PET-MAD-S 1.6 (machine-learned potential) gives a substitutional magnesium impurity (MgSb) in rhombohedral Sb (1 in 32) a substitution energy of -0.21 eV.
PBEsol+DMFT gives orthorhombic Pt8Cr2V in No. 71 a calculated bandgap energy of 0.00 eV.
DFT-PBEsol predicts that Hf3Ir2PdZnIn2 in Amm2 has a reflectance at 589 nm of 50.48 %, a real refractive index (589 nm) of 3.670, an absorption index k at 589 nm of 2.799, a real refractive index (193 nm) of 1.351 and an absorption index k at 193 nm of 2.266.
r2SCAN+D3(BJ)-ATM predicts that a (010)-oriented surface of monoclinic ordered Sc0.2In0.8N in No. 8 (3.5 Å film) has a specific surface energy of 1.47 J m-2.
AK13 gives monoclinic ordered In0.625Al0.375P0.375As0.625 in No. 6 a calculated widest gap in the density of states around EF of 1.815 eV and a calculated energy separation between the highest filled and lowest empty states of 1.815 eV.
PET-OMat-S (machine-learned potential) predicts that orthorhombic FeZr3N in No. 63 has a bulk modulus of 147 GPa.
EAM (force field) gives the (100) surface of Ti5Cu in Cmmm (6.0 Å film) a specific surface energy of 1.46 J m-2.
HLE17 predicts that rhombohedral CuSr2O2Br in No. 166 has a calculated widest gap in the density of states around EF of 3.522 eV and a calculated energy separation between the highest filled and lowest empty states of 3.522 eV.
HSE12s predicts that tetragonal In6Ir in No. 123 has a DOS within ~0.4 eV of EF of 0.398 states/eV per atom.
DFT-PBEsol gives trigonal HgSbAs in No. 156 a bulk modulus of 43 GPa.
r2SCAN+rVV10 predicts that a neutral vacancy on the arsenic sublattice (VAs) (site 2 of 4) in rhombohedral AlGa2As3 in No. 146 (48-atom cell, from the pure elements) (remark: doubtful: it includes the strain energy of another functional's geometry) has a formation energy of 4.15 eV.
DFT-r2SCAN predicts that a (110)-oriented surface of half-Heusler SnCoTa in No. 216 (8.3 Å film) has a specific surface energy of 2.38 J m-2.